Computed values

At the r²SCAN level, AgSrSi (P6₃/mmc) shows a lowest zone-center optical phonon frequency (negative if imaginary) of 67.28 1/cm.
At the SevenNet-l3i5+D3(BJ) (machine-learned potential) level, GaBiSb₂S₆ (R3m) shows a lowest zone-center optical phonon frequency (negative if imaginary) of -38.74 1/cm.
According to PET-OMat-S (machine-learned potential), Au₂NiSc₃ (P4/mmm) has a lowest zone-center optical phonon frequency (negative if imaginary) of 52.19 1/cm.
At the GFN1-xTB (tight binding) level, Ni3Si (Pm-3m) (+2% uniaxial strain along [110], other dimensions held) shows a lowest zone-center optical phonon frequency (negative if imaginary) of -83.80 1/cm.
At the r²SCAN level, MgCd4S2Se3 (R3m) (-3% uniaxial strain along [0001]) shows a lowest zone-center optical phonon frequency (negative if imaginary) of 25.34 1/cm, an average high-frequency dielectric constant of 5.663 and a long-wavelength index of refraction (isotropic average) of 2.380.
At the rVV10 level, BiNO₂F₆ (Cmmm) (at 3 GPa) (remark: doubtful: it relaxed to a cell whose proportions differ from the given one's by over 8%) shows a lowest zone-center optical phonon frequency (negative if imaginary) of -54.01 1/cm.
According to r²SCAN, GaFe₅ (Cmmm) has a lowest zone-center optical phonon frequency (negative if imaginary) of 106.9 1/cm.
According to r²SCAN, CuKSe (Cmcm) has a lowest zone-center optical phonon frequency (negative if imaginary) of 37.24 1/cm, an average high-frequency dielectric constant of 3.628 and a long-wavelength index of refraction (isotropic average) of 1.905.
According to PBEsol, AlNi₄Y (Cmmm) has a lowest zone-center optical phonon frequency (negative if imaginary) of 116.7 1/cm, an electron-phonon coupling parameter of 0.171 and an electronic MFP λ_e (T = 300 K) of 11.60 nm.
At the PBEsol level, SnGeSi4 (I-4m2) (+3.6% shear strain between [110] and [001]) shows a lowest zone-center optical phonon frequency (negative if imaginary) of 75.15 1/cm.
At the PBEsol level, In5Ga2P5As2 (R3m) (+0.75% biaxial strain in the (0001) plane) shows a lowest zone-center optical phonon frequency (negative if imaginary) of 29.62 1/cm.
At the SevenNet-l3i5 (machine-learned potential) level, CoNiTa₄ (I422) shows a lowest zone-center optical phonon frequency (negative if imaginary) of 76.46 1/cm.
At the r²SCAN level, SnFr₂Cl₄ (I4/mmm) shows a lowest zone-center optical phonon frequency (negative if imaginary) of -82.57 1/cm.
According to PBEsol, Mg4Sn3GeP8 (P1) has a lowest zone-center optical phonon frequency (negative if imaginary) of 58.92 1/cm, an average high-frequency dielectric constant of 9.347 and a long-wavelength index of refraction (isotropic average) of 3.057.
At the r²SCAN level, MgSnF6 (Fm-3m) (at 16 GPa) shows a lowest zone-center optical phonon frequency (negative if imaginary) of -152.8 1/cm, an average high-frequency dielectric constant of 1.910, a long-wavelength index of refraction (isotropic average) of 1.382 and an optical anisotropy Δn (n_e − n_o) of 0.000.
According to r2SCAN+D3(BJ), Pb₂ZnMgBr₈ (C2/m) (-4.5% uniaxial strain along [010]) has a lowest zone-center optical phonon frequency (negative if imaginary) of 26.71 1/cm.